Relaxed structures from a DFT study of these cases:
- an N vacancy with added 2 F near the interface of HfO2 on GaN(0001)
- an N vacancy near the interface of HfO2 on GaN(0001)

They can include metastable forms and reference structures, such as a clean host or a free molecule. Learned potentials proposed many of the starting structures, and made any amorphous part.

A periodic cell (F2Ga75H4Hf36N74O73, net moment 1 μB), relaxed in r2SCAN:
264
Lattice="11.4785 0 0 -0.4415 11.47 0 0.3635 -0.1144 23.3649" pbc="T T T"
N 6.709 0.418 0.078
N 0.562 1.602 0.136
N 8.904 2.593 0.051
N 5.756 3.382 0.064
N 2.549 3.995 0.135
N 4.875 6.384 0.12
N 10.258 7.869 0.081
N 0.985 10.257 0.113
N 10.95 4.73 0.154
N 1.839 7.041 0.196
N 7.004 8.629 0.205
N 4.158 9.344 0.201
N 3.638 0.987 0.306
N 7.998 5.631 0.255
N 9.317 10.929 0.307
Ga 4.354 4.568 0.722
Ga 0.543 8.441 0.714
Ga 8.823 9.072 0.7
Ga 2.786 10.598 0.742
Ga 8.466 0.841 0.788
Ga 5.369 1.624 0.844
Ga 10.693 2.909 0.778
Ga 7.523 3.784 0.772
Ga 1.232 5.27 0.817
Ga 9.817 6.117 0.82
Ga 5.835 10.079 0.833
Ga 2.226 2.21 0.884
Ga 6.627 6.852 0.946
Ga 3.558 7.618 0.916
Ga -0.349 11.396 0.958
N 8.441 0.751 2.749
N 7.545 3.803 2.746
N 4.418 4.561 2.712
N 0.486 8.387 2.714
N 8.858 9.129 2.707
N 2.708 10.664 2.735
N 5.345 1.527 2.781
N 2.24 2.24 2.817
N 10.644 2.986 2.762
N 1.325 5.307 2.775
N 9.743 6.093 2.772
N 6.644 6.846 2.844
N 3.558 7.613 2.836
N 5.806 9.966 2.784
N 11.076 11.413 2.857
Ga 6.68 0.264 3.421
Ga 3.581 0.967 3.408
Ga 8.871 2.524 3.405
Ga 5.766 3.318 3.389
Ga 2.67 4.04 3.39
Ga 11.042 4.783 3.394
Ga 7.99 5.572 3.43
Ga 4.87 6.313 3.419
Ga 1.767 7.096 3.401
Ga 10.189 7.885 3.371
Ga 7.109 8.658 3.407
Ga 4.035 9.422 3.391
Ga 0.956 10.143 3.405
Ga 9.286 10.902 3.401
Ga 0.472 1.739 3.455
N 5.759 3.286 5.342
N 2.673 4.027 5.346
N 10.16 7.864 5.336
N 4.011 9.398 5.338
N 6.66 0.222 5.364
N 3.563 0.96 5.363
N 0.458 1.74 5.398
N 8.853 2.507 5.369
N 11.037 4.789 5.357
N 7.969 5.568 5.381
N 4.886 6.315 5.355
N 1.773 7.088 5.378
N 7.089 8.63 5.367
N 0.914 10.15 5.358
N 9.291 10.906 5.357
Ga 3.583 7.613 5.938
Ga 8.423 0.713 6.007
Ga 5.332 1.494 5.98
Ga 2.237 2.24 5.993
Ga 10.612 3.014 6.03
Ga 7.52 3.78 6.002
Ga 4.431 4.545 5.996
Ga 1.328 5.269 5.964
Ga 9.735 6.085 6.005
Ga 6.638 6.847 6.013
Ga 0.426 8.383 5.971
Ga 8.849 9.134 6.023
Ga 5.764 9.906 6.001
Ga 2.678 10.641 6.005
Ga 11.055 11.414 6.005
N 5.332 1.474 7.92
N 2.235 2.23 7.939
N 4.42 4.542 7.936
N 1.322 5.262 7.941
N 3.575 7.592 7.884
N 0.406 8.358 7.936
N 5.734 9.886 7.948
N 8.417 0.687 7.956
N 10.613 3.013 7.999
N 7.505 3.769 7.955
N 9.719 6.078 7.966
N 6.613 6.845 7.975
N 8.845 9.133 7.981
N 2.654 10.606 7.954
N 11.051 11.408 7.961
Ga 1.783 7.086 8.245
Ga 3.571 0.933 8.529
Ga 6.64 0.187 8.583
Ga 0.478 1.712 8.598
Ga 8.823 2.473 8.567
Ga 5.719 3.259 8.585
Ga 2.683 4.008 8.596
Ga 11.027 4.817 8.63
Ga 7.944 5.565 8.579
Ga 4.839 6.308 8.624
Ga 7.069 8.645 8.615
Ga 3.988 9.342 8.626
Ga 0.878 10.125 8.614
Ga 10.134 7.848 8.666
Ga 9.303 10.905 8.658
F 1.944 7.14 10.112
N 3.606 0.878 10.438
N 6.643 0.163 10.521
N 8.795 2.452 10.518
N 5.686 3.25 10.524
N 2.71 3.949 10.535
N 7.9 5.552 10.525
N 0.502 1.719 10.563
N 10.989 4.828 10.626
N 4.812 6.283 10.589
N 10.047 7.849 10.632
N 7.036 8.671 10.555
N 3.951 9.275 10.591
N 0.844 10.104 10.559
N 9.316 10.919 10.629
Ga 7.453 3.745 11.034
Ga 5.335 1.447 11.142
Ga 2.345 2.144 11.09
Ga 10.575 2.965 11.06
Ga 6.594 6.884 11.08
Ga 2.643 10.602 11.113
Ga 8.373 0.655 11.19
Ga 11.522 -0.049 11.314
Ga 1.308 4.991 11.299
Ga 9.59 6.085 11.337
Ga 8.76 9.158 11.348
Ga 5.695 9.911 11.27
Ga 4.417 4.507 11.367
Ga 3.553 7.505 11.396
Ga 0.27 8.42 11.355
O 2.366 6.116 12.274
O 5.425 1.308 12.946
O 2.599 2.058 12.935
O 10.423 2.551 12.865
O 7.465 3.669 12.895
F 0.935 3.964 12.851
O 6.379 7.006 12.915
H 8.764 9.227 12.902
O 2.593 10.89 12.903
O 8.271 0.622 13.113
O 8.97 6.133 13.13
O 5.718 9.991 13.136
O 0.374 0.106 13.162
O 4.768 4.449 13.232
O 3.419 8.102 13.232
O 0.456 8.772 13.223
Hf 0.766 2.056 13.844
Hf 1.556 7.156 13.834
Hf 8.749 2.486 13.927
Hf 6.788 5.316 14.013
Hf 3.955 0.841 14.092
Hf 5.174 8.195 14.231
Hf 1.262 10.287 14.418
O 0.035 5.962 14.55
Hf 6.957 11.075 14.657
O 5.131 6.3 14.845
O 8.84 4.2 15.014
Hf 9.551 6.271 15.04
O 6.899 9.024 14.995
O 1.901 0.867 15.158
Hf 4.07 4.582 15.2
O 3.136 10.536 15.241
O 1.503 3.284 15.263
O 2.525 5.979 15.3
O 10.431 1.939 15.399
O 1.512 8.325 15.547
O 5.678 0.364 15.555
O 7.794 1.734 15.605
O 4.168 2.446 15.558
O 6.068 4.156 15.708
O 7.602 6.439 15.7
O -0.104 10.238 15.885
O 8.595 10.72 15.921
Hf 0.787 4.901 16.195
O 4.313 8.451 16.204
O 9.777 7.981 16.251
Hf 10.699 0.248 16.658
Hf 6.062 2.177 16.733
O 10.075 5.272 16.746
Hf 7.843 8.757 16.707
Hf 2.519 2.105 16.915
Hf 9.381 3.186 16.876
Hf 4.278 10.445 16.883
Hf 2.928 7.212 16.988
O 2.592 4.244 17.108
O 4.559 5.668 17.144
Hf 0.052 8.649 17.218
O 6.324 10.126 17.182
Hf 6.676 5.49 17.43
O 0.81 6.548 17.418
O 0.863 1.253 17.622
O 7.53 3.511 17.58
O 11.421 3.708 17.623
O 3.533 0.459 17.764
O 2.045 8.917 17.948
O 9.817 1.528 18.044
O 6.804 7.497 18.001
O 4.395 2.753 18.183
O 10.65 10.265 18.209
O 6.147 0.87 18.319
O 8.507 5.884 18.667
O 8.269 9.492 18.697
Hf 3.723 4.643 18.811
Hf 10.49 5.649 18.757
O 4.481 9.886 18.895
O 3.096 6.677 18.998
O 10.682 7.666 19.095
Hf 11.53 2.355 19.199
O 5.788 4.893 19.23
Hf 6.465 10.526 19.191
O 1.999 3.228 19.378
Hf 4.378 1.045 19.639
O 10.059 3.81 19.603
Hf 7.949 7.541 19.779
Hf 2.92 8.934 19.75
Hf 9.713 10.485 19.956
O 11.469 0.603 20.303
O 8.422 0.178 20.419
O 6.514 8.921 20.494
O 2.486 10.73 20.457
O 5.577 2.474 20.694
O 5.804 0.044 20.763
O 1.471 7.971 20.916
O 3.846 4.707 20.977
O 1.228 5.295 21.015
O 9.95 5.984 20.993
O 9.13 8.715 20.98
Hf 6.097 4.39 21.142
O 4.081 7.881 21.075
O 2.876 1.588 21.154
O 7.917 3.462 21.241
O 6.894 6.426 21.186
O 11.23 9.869 21.219
O 11.577 2.896 21.294
Hf 10.937 7.808 21.269
Hf 7.155 1.351 21.502
Hf 2.033 3.427 21.474
Hf 2.687 6.465 21.533
Hf 1.471 -0.032 21.599
Hf 9.935 4.017 21.635
Hf 5.801 8.015 22.084
H 8.228 5.762 22.633
H 3.98 0.984 22.655
H 9.77 10.833 22.66

A periodic cell (F2Ga75H4Hf36N74O73, charge -1), relaxed in r2SCAN:
264
Lattice="11.4785 0 0 -0.4415 11.47 0 0.3635 -0.1144 23.3649" pbc="T T T"
N 6.71 0.393 0.085
N 8.935 2.571 0.06
N 5.781 3.325 0.071
N 2.564 3.946 0.098
N 10.972 4.703 0.139
N 4.898 6.342 0.092
N 1.828 7.002 0.11
N 10.241 7.857 0.097
N 0.991 10.227 0.109
N 0.553 1.548 0.167
N 6.989 8.612 0.207
N 4.162 9.319 0.213
N 8.002 5.611 0.259
N 9.316 10.899 0.324
N 3.665 0.942 0.358
Ga 4.373 4.53 0.695
Ga 0.551 8.405 0.69
Ga 8.802 9.054 0.718
Ga 8.472 0.817 0.778
Ga 10.722 2.879 0.789
Ga 7.543 3.76 0.77
Ga 1.259 5.239 0.773
Ga 9.826 6.089 0.808
Ga 5.834 10.055 0.841
Ga 2.791 10.562 0.756
Ga 5.386 1.588 0.879
Ga 2.236 2.166 0.864
Ga 6.622 6.834 0.931
Ga 3.554 7.569 0.859
Ga -0.351 11.349 0.979
N 8.456 0.731 2.747
N 7.567 3.788 2.745
N 4.443 4.541 2.693
N 1.348 5.284 2.741
N 0.503 8.362 2.695
N 8.867 9.107 2.718
N 2.723 10.636 2.748
N 5.369 1.51 2.808
N 2.257 2.216 2.802
N 10.662 2.964 2.76
N 9.76 6.075 2.759
N 6.656 6.827 2.838
N 3.571 7.586 2.795
N 5.819 9.946 2.795
N -0.389 11.382 2.873
Ga 6.702 0.242 3.431
Ga 3.597 0.947 3.402
Ga 0.493 1.717 3.445
Ga 8.889 2.504 3.401
Ga 5.789 3.307 3.392
Ga 2.696 4.016 3.361
Ga 11.06 4.766 3.37
Ga 8.008 5.561 3.426
Ga 4.881 6.298 3.41
Ga 1.789 7.073 3.376
Ga 10.208 7.864 3.365
Ga 7.12 8.634 3.414
Ga 4.05 9.387 3.387
Ga 0.974 10.113 3.407
Ga 9.296 10.881 3.409
N 5.791 3.287 5.348
N 2.712 4.01 5.31
N 11.049 4.773 5.324
N 1.799 7.075 5.35
N 10.193 7.853 5.332
N 4.039 9.378 5.344
N 6.689 0.208 5.371
N 3.593 0.955 5.353
N 0.486 1.728 5.384
N 8.876 2.492 5.362
N 7.997 5.567 5.379
N 4.903 6.318 5.356
N 7.118 8.616 5.372
N 0.946 10.138 5.357
N 9.312 10.891 5.362
Ga 1.35 5.244 5.902
Ga 8.45 0.703 6.015
Ga 5.362 1.488 5.972
Ga 2.265 2.233 5.975
Ga 10.638 3.001 6.016
Ga 7.56 3.779 6.001
Ga 4.455 4.545 5.994
Ga 9.768 6.075 6.011
Ga 6.661 6.839 6.023
Ga 3.59 7.603 5.958
Ga 0.462 8.37 5.967
Ga 8.879 9.116 6.033
Ga 5.796 9.891 6.008
Ga 2.713 10.642 5.995
Ga 11.081 11.406 5.993
N 1.341 5.218 7.828
N 5.374 1.481 7.91
N 2.263 2.235 7.919
N 4.451 4.56 7.939
N 3.563 7.606 7.932
N 0.468 8.367 7.927
N 2.708 10.646 7.939
N 11.083 11.41 7.941
N 8.451 0.684 7.963
N 10.641 2.991 7.975
N 7.564 3.782 7.95
N 9.77 6.078 7.974
N 6.641 6.849 7.984
N 8.89 9.118 7.989
N 5.784 9.882 7.954
Ga 1.78 7.03 8.248
Ga 3.608 0.975 8.532
Ga 5.778 3.271 8.548
Ga 6.674 0.192 8.592
Ga 0.512 1.71 8.588
Ga 8.863 2.471 8.577
Ga 2.69 4.02 8.555
Ga 11.074 4.787 8.624
Ga 7.99 5.583 8.604
Ga 4.861 6.342 8.649
Ga 7.117 8.64 8.648
Ga 4.026 9.385 8.628
Ga 0.936 10.151 8.58
Ga 10.208 7.852 8.689
Ga 9.344 10.896 8.652
F 1.34 6.52 10.02
N 3.646 1.011 10.449
N 6.684 0.203 10.533
N 8.83 2.442 10.542
N 5.769 3.289 10.47
N 2.713 4.017 10.502
N 7.953 5.603 10.549
N 0.939 10.22 10.504
N 0.543 1.724 10.557
N 11.006 4.717 10.6
N 4.757 6.415 10.607
N 10.273 7.883 10.631
N 7.127 8.674 10.594
N 4.051 9.454 10.571
N 9.369 10.92 10.618
Ga 7.523 3.789 11.048
Ga 2.353 2.227 11.118
Ga 10.606 2.934 11.054
Ga 6.596 6.904 11.138
Ga 2.712 10.736 11.092
Ga 8.42 0.642 11.179
Ga 5.39 1.511 11.153
Ga 4.468 4.574 11.17
Ga 11.572 -0.045 11.287
Ga 1.314 5.046 11.316
Ga 9.724 6.113 11.349
Ga 3.302 7.794 11.315
Ga 0.643 8.448 11.251
Ga 5.781 9.939 11.285
Ga 8.917 9.123 11.35
F 0.226 6.433 12.334
O 10.612 2.811 12.928
O 7.531 3.647 12.911
H 8.862 9.22 12.901
O 2.526 11.038 12.883
O 5.383 1.311 12.957
O 2.508 2.343 13.001
O 4.883 4.273 12.979
O 2.244 5.245 12.983
O 6.408 6.93 12.986
O 8.327 0.626 13.106
O 9.113 6.152 13.12
O 0.592 8.785 13.129
O 5.694 9.966 13.148
O 0.346 0.128 13.153
O 3.405 7.991 13.281
Hf 8.839 2.482 13.916
Hf 1.53 7.076 13.851
Hf 0.729 1.97 13.999
Hf 6.567 5.144 14.066
Hf 3.936 0.859 14.155
Hf 5.178 8.059 14.224
Hf 3.484 4.437 14.431
Hf 1.262 10.234 14.393
Hf 6.902 11.104 14.631
O 4.788 6.078 14.669
O 11.444 6.024 14.786
Hf 9.452 6.204 15.042
O 6.852 9.045 15.002
O 8.911 4.135 15.061
O 1.904 0.862 15.195
O 1.529 3.454 15.207
O 3.128 10.502 15.202
O 10.475 1.885 15.39
O 2.436 5.978 15.446
O 5.605 0.433 15.541
O 7.784 1.74 15.545
O 4.021 2.552 15.47
O 1.456 8.293 15.537
O 7.451 6.377 15.609
O 6.047 4.131 15.746
O -0.139 10.204 15.835
O 8.571 10.757 15.884
O 4.334 8.44 16.177
O 9.704 7.969 16.255
Hf 0.727 4.973 16.354
Hf 10.717 0.212 16.689
Hf 6.014 2.268 16.682
Hf 7.857 8.88 16.678
Hf 9.358 3.159 16.915
O 9.953 5.247 16.886
Hf 4.242 10.462 16.872
Hf 2.527 2.233 17.025
Hf 2.99 7.216 16.989
Hf 0.004 8.62 17.183
O 6.276 10.216 17.156
O 4.666 5.895 17.307
O 2.455 4.362 17.366
Hf 6.692 5.503 17.417
O 0.854 1.221 17.568
O 7.527 3.484 17.596
O 11.406 3.617 17.615
O 0.665 6.599 17.588
O 3.55 0.549 17.718
O 6.909 7.546 17.928
O 2.032 8.934 17.9
O 9.807 1.461 18.067
O 4.45 2.872 18.098
O 10.641 10.23 18.218
O 6.096 0.938 18.339
O 8.211 9.617 18.692
Hf 3.84 4.782 18.786
O 8.419 5.822 18.832
Hf 10.407 5.65 18.865
O 4.438 9.865 18.859
O 3.078 6.764 19.065
Hf 11.54 2.283 19.192
O 10.341 7.681 19.163
Hf 6.389 10.609 19.185
O 2.174 2.712 19.323
O 5.874 4.901 19.257
Hf 4.323 1.212 19.608
O 10.073 3.74 19.633
Hf 7.954 7.624 19.709
Hf 2.863 8.975 19.723
Hf 9.646 10.521 19.968
O 11.405 0.6 20.332
O 8.355 0.22 20.449
O 2.342 10.751 20.371
O 6.448 8.955 20.451
O 5.545 2.558 20.683
O 1.355 5.133 20.666
O 5.704 0.111 20.75
O 1.327 7.924 20.825
O 3.896 4.74 20.953
O 9.027 8.801 21.048
O 10.076 5.911 21.092
O 3.995 7.941 21.131
Hf 6.153 4.461 21.154
O 6.918 6.49 21.176
O 11.693 2.885 21.289
O 7.927 3.462 21.272
Hf 10.821 7.866 21.304
O 11.167 9.896 21.255
O 2.959 1.509 21.357
Hf 2.161 3.368 21.401
Hf 2.608 6.465 21.376
Hf 7.076 1.384 21.519
Hf 1.436 -0.025 21.63
Hf 9.988 3.94 21.659
Hf 5.789 8.029 22.042
H 8.261 5.735 22.633
H 3.999 0.93 22.703
H 9.784 10.779 22.677

A periodic cell (F2Ga75H4Hf36N74O73, charge +1), relaxed in r2SCAN:
264
Lattice="11.4785 0 0 -0.4415 11.47 0 0.3635 -0.1144 23.3649" pbc="T T T"
N 6.708 0.435 0.073
N 0.568 1.634 0.142
N 8.908 2.616 0.065
N 5.746 3.422 0.071
N 2.546 4.021 0.149
N 4.863 6.412 0.139
N 10.258 7.88 0.077
N 0.984 10.275 0.112
N 10.945 4.745 0.159
N 1.835 7.058 0.209
N 7.003 8.645 0.206
N 4.154 9.363 0.199
N 3.638 1.012 0.312
N 7.991 5.65 0.263
N 9.317 10.95 0.298
Ga 4.346 4.599 0.74
Ga 0.538 8.457 0.715
Ga 8.824 9.09 0.691
Ga 2.787 10.622 0.744
Ga 8.466 0.862 0.788
Ga 5.37 1.654 0.835
Ga 10.693 2.932 0.795
Ga 7.519 3.805 0.78
Ga 1.222 5.289 0.829
Ga 9.811 6.131 0.823
Ga 5.831 10.096 0.833
Ga 2.228 2.233 0.9
Ga 3.55 7.645 0.931
Ga 6.624 6.87 0.957
Ga -0.351 11.425 0.951
N 8.433 0.774 2.748
N 4.407 4.588 2.73
N 0.477 8.411 2.718
N 8.849 9.152 2.701
N 2.704 10.689 2.737
N 5.342 1.554 2.776
N 2.236 2.268 2.831
N 10.637 3.013 2.776
N 7.536 3.826 2.752
N 1.315 5.332 2.788
N 9.734 6.113 2.778
N 3.547 7.639 2.849
N 5.797 9.987 2.786
N 6.633 6.869 2.855
N 11.068 11.44 2.852
Ga 6.672 0.287 3.417
Ga 3.578 0.993 3.406
Ga 8.862 2.546 3.406
Ga 5.757 3.342 3.392
Ga 2.659 4.07 3.405
Ga 11.035 4.809 3.407
Ga 7.981 5.595 3.434
Ga 4.859 6.341 3.433
Ga 1.757 7.12 3.407
Ga 10.177 7.909 3.365
Ga 7.101 8.682 3.407
Ga 4.027 9.444 3.398
Ga 0.948 10.171 3.397
Ga 9.278 10.923 3.393
Ga 0.465 1.764 3.455
N 5.747 3.311 5.347
N 10.141 7.888 5.332
N 3.999 9.417 5.35
N 6.648 0.244 5.363
N 3.555 0.99 5.363
N 0.447 1.77 5.398
N 8.841 2.531 5.372
N 2.655 4.062 5.367
N 11.03 4.819 5.376
N 7.955 5.592 5.388
N 4.868 6.345 5.374
N 1.756 7.117 5.39
N 7.076 8.652 5.371
N 0.903 10.184 5.351
N 9.276 10.928 5.352
Ga 0.406 8.418 5.95
Ga 11.479 -0.023 5.988
Ga 8.41 0.735 6.002
Ga 5.325 1.518 5.977
Ga 2.226 2.267 5.99
Ga 10.598 3.041 6.028
Ga 7.509 3.802 6.002
Ga 4.421 4.569 6.001
Ga 1.316 5.308 5.988
Ga 9.72 6.111 6.002
Ga 6.624 6.872 6.017
Ga 3.559 7.636 5.958
Ga 8.834 9.158 6.019
Ga 5.753 9.928 6.001
Ga 2.67 10.671 5.992
N 11.465 -0.016 7.943
N 5.327 1.497 7.92
N 2.221 2.261 7.94
N 4.409 4.562 7.945
N 3.535 7.611 7.926
N 0.37 8.415 7.907
N 2.65 10.637 7.943
N 8.401 0.706 7.955
N 10.595 3.042 8
N 7.494 3.79 7.959
N 1.307 5.316 7.999
N 9.699 6.103 7.97
N 6.592 6.865 7.986
N 8.825 9.153 7.986
N 5.72 9.903 7.953
Ga 1.733 7.15 8.277
Ga 3.564 0.965 8.514
Ga 6.628 0.204 8.584
Ga 0.462 1.747 8.587
Ga 8.807 2.49 8.566
Ga 5.712 3.278 8.583
Ga 2.674 4.033 8.597
Ga 10.998 4.838 8.634
Ga 7.926 5.583 8.578
Ga 4.819 6.325 8.626
Ga 10.118 7.871 8.64
Ga 7.053 8.663 8.621
Ga 3.975 9.372 8.625
Ga 0.864 10.188 8.56
Ga 9.287 10.929 8.648
F 1.654 7.612 10.161
N 3.613 0.906 10.424
N 6.632 0.165 10.525
N 8.775 2.451 10.523
N 5.686 3.263 10.527
N 2.711 3.952 10.541
N 7.888 5.565 10.529
N 0.844 10.238 10.504
N 0.489 1.768 10.556
N 10.95 4.829 10.634
N 4.772 6.293 10.599
N 10.105 7.84 10.634
N 7.04 8.67 10.568
N 3.946 9.297 10.594
N 9.308 10.924 10.625
Ga 7.448 3.753 11.045
Ga 5.336 1.459 11.144
Ga 2.344 2.145 11.088
Ga 10.54 2.971 11.066
Ga 6.575 6.883 11.087
Ga 2.652 10.646 11.089
Ga 8.357 0.652 11.199
Ga 0.237 8.614 11.219
Ga 11.496 0.02 11.295
Ga 1.264 4.909 11.274
Ga 9.572 6.085 11.344
Ga 8.764 9.159 11.349
Ga 5.695 9.917 11.288
Ga 4.417 4.5 11.36
Ga 3.544 7.543 11.386
O 2.081 6.314 12.065
O 5.412 1.298 12.943
O 2.587 2.014 12.927
O 10.435 2.551 12.872
O 7.46 3.65 12.907
F 0.984 3.978 12.878
O 6.419 6.954 12.922
H 8.822 9.197 12.901
O 2.607 10.847 12.888
O 0.612 8.638 13.014
O 0.367 0.065 13.144
O 8.272 0.599 13.124
O 9.009 6.119 13.144
O 4.652 4.443 13.224
O 3.49 7.971 13.232
O 5.723 9.957 13.153
Hf 0.774 2.024 13.85
Hf 8.756 2.459 13.94
Hf 1.634 7.084 13.884
Hf 3.958 0.8 14.097
Hf 6.866 5.295 14.06
Hf 5.233 8.138 14.244
Hf 1.263 10.235 14.374
O 0.078 5.921 14.55
Hf 6.975 11.041 14.687
O 5.207 6.245 14.876
O 8.836 4.182 15.018
O 6.956 8.98 14.98
O 1.899 0.815 15.14
Hf 9.602 6.253 15.058
Hf 4.113 4.524 15.199
O 3.116 10.49 15.228
O 1.519 3.237 15.269
O 2.583 5.929 15.305
O 10.435 1.917 15.399
O 1.492 8.323 15.484
O 5.673 0.317 15.554
O 7.8 1.692 15.611
O 4.18 2.401 15.561
O 6.098 4.101 15.704
O 7.654 6.417 15.726
O -0.101 10.205 15.849
O 8.615 10.691 15.936
Hf 0.813 4.851 16.214
O 4.325 8.396 16.178
O 9.813 7.955 16.25
Hf 10.723 0.217 16.656
Hf 6.075 2.127 16.746
O 10.112 5.242 16.746
Hf 7.864 8.707 16.716
Hf 2.538 2.061 16.921
Hf 9.394 3.153 16.895
Hf 4.268 10.384 16.871
Hf 2.97 7.142 17.02
O 2.606 4.202 17.122
O 4.577 5.622 17.163
Hf 0.087 8.627 17.21
O 6.329 10.084 17.154
O 0.869 6.535 17.374
Hf 6.684 5.451 17.451
O 0.881 1.224 17.63
O 7.543 3.473 17.589
O 11.437 3.676 17.636
O 3.551 0.414 17.756
O 2.098 8.886 17.911
O 9.833 1.497 18.042
O 6.801 7.46 18.009
O 4.395 2.705 18.192
O 10.679 10.235 18.197
O 6.171 0.837 18.329
O 8.523 5.866 18.66
O 8.283 9.453 18.685
Hf 3.737 4.589 18.837
Hf 10.496 5.622 18.769
O 4.498 9.838 18.882
O 3.116 6.635 19.01
O 10.759 7.63 19.082
Hf 11.54 2.33 19.214
O 5.805 4.843 19.242
Hf 6.476 10.484 19.172
O 1.998 3.221 19.404
Hf 4.381 0.995 19.65
O 10.055 3.779 19.601
Hf 2.929 8.901 19.748
Hf 7.935 7.501 19.802
Hf 9.729 10.447 19.944
O 11.469 0.577 20.31
O 8.435 0.13 20.407
O 2.5 10.71 20.434
O 6.525 8.892 20.494
O 5.573 2.427 20.713
O 5.814 -0.009 20.754
O 1.498 7.945 20.922
O 3.86 4.674 20.993
O 1.244 5.282 21.046
O 9.951 5.963 20.979
O 9.151 8.674 20.956
O 4.09 7.864 21.073
O 2.873 1.563 21.152
O 7.919 3.417 21.241
Hf 6.101 4.343 21.169
O 6.883 6.396 21.205
O 11.252 9.834 21.2
O 11.567 2.883 21.299
Hf 10.962 7.776 21.266
Hf 7.166 1.3 21.48
Hf 2.025 3.406 21.504
Hf 1.485 -0.06 21.59
Hf 9.928 3.994 21.641
Hf 2.712 6.441 21.564
Hf 5.797 8.014 22.099
H 8.219 5.777 22.64
H 9.762 10.868 22.65
H 3.967 1.013 22.661
